DFT-HSE06 gives B7As3Sb4 (R3) a theoretical lowest direct bandgap of 2.674 eV.

DFT-PBEsol predicts that VCoGe (I4mm) has a θ$_{D}$ from the mean sound velocity of 435.8 K.

optB88-vdW predicts that SrCa$_{3}$O$_{12}$ (C2, No. 5) has an orientationally averaged effective hole mass (harmonic average) of 2.142 m₀.

AM05 gives Mo$_{6}$Pt$_{7}$ (R$\bar{3}$m, No. 166) (remark: doubtful: it includes the strain energy of another functional's geometry) a ΔE$_{f}$ of 0.00 eV atom⁻¹.